At the rVV10 level, a 2D sheet of InAt3 (C2/m, no. 12) (1 layer) shows an E_f of -0.39 eV per atom.
At the r²SCAN+rVV10 level, Ga2In3Al3P2As6 (Cm, no. 8) (remark: doubtful: it includes the strain energy of another functional's geometry) shows an E_f of -0.46 eV per atom.
At the SCAN level, Cd3LaMg2 (Amm2, no. 38) (remark: doubtful: it includes the strain energy of another functional's geometry) shows an E_f of -0.22 eV per atom.
At the PBEsol level, RhIrSr6C6P4N2 (Pm, no. 6) shows an E_f of -0.34 eV per atom.
At the r²SCAN+rVV10 level, NiCoMnSe3 (P2_1/m, no. 11) (remark: doubtful) shows an E_f of -0.40 eV per atom.
According to r2SCAN, Sc5Sb4S (Immm, no. 71) has an E_f of -1.28 eV per atom.
According to HSE06, Zr4CuC2N (R-3m) (remark: doubtful: it includes the strain energy of another functional's geometry) has an E_f of -1.00 eV per atom.
According to MACE-MPA-0 (machine-learned potential), Sn5Mg (P-62m, no. 189) has an E_f of 0.01 eV per atom.
According to PBEsol, NiCr4 (Fmmm, no. 69) has an E_f of 0.04 eV per atom.
At the PBEsol level, Co2RhSc3 (P4/mmm, no. 123) shows an E_f of -0.57 eV per atom.
At the PBEsol level, Nb3CoRu2Si3 (Amm2) shows an E_f of -0.70 eV per atom.
At the PET-MAD-S 1.6 (machine-learned potential) level, MoNb2Hf (P4/mmm, no. 123) shows an E_f of -0.07 eV per atom.
At the PBEsol level, BaZn2Al (R3m) shows an E_f of -0.17 eV per atom.
At the r²SCAN+SOC level, Al2Ga3N3P2 (R3m, no. 160) (remark: doubtful: it includes the strain energy of another functional's geometry) shows an E_f of -0.53 eV per atom.
At the PET-OMat-S (machine-learned potential) level, Cu2PdSc2 (P4/mbm, no. 127) shows an E_f of -0.42 eV per atom.
According to AM05, Zn4P2BrCl (I-4, no. 82) has an E_f of -0.40 eV per atom.